DFT results

formula  symmetry  system  method  remark  result
orthorhombic Mg3MnN3  Cmcm, no. 63  -  PBEsol+DMFT  -  long-time d-shell moment in the paramagnet (maximum over sites) 2.219 μ_B; largest unscreened (instantaneous) d-shell local moment 2.623 μ_B
tetragonal HfVBi  I4/mmm, no. 139  -  PBEsol+DMFT  -  long-time d-shell moment in the paramagnet (maximum over sites) 0.844 μ_B; largest unscreened (instantaneous) d-shell local moment 1.962 μ_B; quasi-particle mass in units of the bare band mass 1.996
Mg6VZnO8  P4/mmm  neutral O vacancy (next to 5 Mg and 1 V), 32-atom cell  PBEsol+DMFT  -  long-time d-shell moment in the paramagnet (maximum over sites) 2.953 μ_B; largest unscreened (instantaneous) d-shell local moment 3.051 μ_B
(10-10)-oriented hexagonal RbVBr3 surface  P63/mmc, no. 194  12.7 Å film  PBEsol+DMFT  -  long-time d-shell moment in the paramagnet (maximum over sites) 2.967 μ_B; largest unscreened (instantaneous) d-shell local moment 3.051 μ_B
orthorhombic Ca2CdCuO4  Cmmm, no. 65  -  PBEsol+DMFT  -  long-time d-shell moment in the paramagnet (maximum over sites) 0.108 μ_B; largest unscreened (instantaneous) d-shell local moment 0.670 μ_B; quasi-particle mass in units of the bare band mass 1.222
V5S8  C2/m  Sb substituting for V (site 1 of 3), 1 in 10  PBEsol+DMFT  -  long-time d-shell moment in the paramagnet (maximum over sites) 2.121 μ_B; largest unscreened (instantaneous) d-shell local moment 2.497 μ_B
orthorhombic HfZr2Pt2NiAl3  Amm2, no. 38  -  PBEsol+DMFT  -  long-time d-shell moment in the paramagnet (maximum over sites) 0.007 μ_B; largest unscreened (instantaneous) d-shell local moment 0.991 μ_B; quasi-particle mass in units of the bare band mass 1.023
hexagonal WMo2VTe8  P-6m2, no. 187  niobium-on-tungsten substitution, 1 in 4  PBEsol+DMFT  -  long-time d-shell moment in the paramagnet (maximum over sites) 0.793 μ_B; largest unscreened (instantaneous) d-shell local moment 2.021 μ_B
trigonal HfVS4  P-3m1, no. 164  titanium-on-vanadium substitution, 1 in 6  PBEsol+DMFT  doubtful: the cells may differ in a second way, such as a distortion that only some of them made, so their differences needn't come from the stated change  long-time d-shell moment in the paramagnet (maximum over sites) 0.977 μ_B; largest unscreened (instantaneous) d-shell local moment 1.940 μ_B
ZrNbAlC  P63mc  Mo substituting for Nb, 1 in 8  PBEsol+DMFT  -  long-time d-shell moment in the paramagnet (maximum over sites) 0.094 μ_B; largest unscreened (instantaneous) d-shell local moment 1.759 μ_B
D03 Fe3Ga  -  beryllium-on-iron substitution (next to 4 Fe and 4 Ga), 1 in 24  PBEsol+DMFT  -  long-time d-shell moment in the paramagnet (maximum over sites) 2.249 μ_B; largest unscreened (instantaneous) d-shell local moment 2.556 μ_B
tetragonal Sr2NiO3Cl  P4/nmm, no. 129  -  PBEsol+DMFT  -  long-time d-shell moment in the paramagnet (maximum over sites) 0.920 μ_B; largest unscreened (instantaneous) d-shell local moment 1.448 μ_B; quasi-particle mass in units of the bare band mass 2.829
(101)-oriented tetragonal MnCo3Al2 surface  P4/mmm, no. 123  5.4 Å film  PBEsol+DMFT  -  long-time d-shell moment in the paramagnet (maximum over sites) 3.528 μ_B; largest unscreened (instantaneous) d-shell local moment 3.692 μ_B
hexagonal TaMnB4  P6/mmm, no. 191  -  PBEsol+DMFT  -  long-time d-shell moment in the paramagnet (maximum over sites) 2.067 μ_B; largest unscreened (instantaneous) d-shell local moment 2.660 μ_B
tetrataenite (FeNi)  -  (110) face, 7.0 Å film  PBEsol+DMFT  -  long-time d-shell moment in the paramagnet (maximum over sites) 2.673 μ_B; largest unscreened (instantaneous) d-shell local moment 2.838 μ_B
Li2MnI5  Cm  neutral I vacancy (site 1 of 4), 32-atom cell  PBEsol+DMFT  -  long-time d-shell moment in the paramagnet (maximum over sites) 4.689 μ_B; largest unscreened (instantaneous) d-shell local moment 4.725 μ_B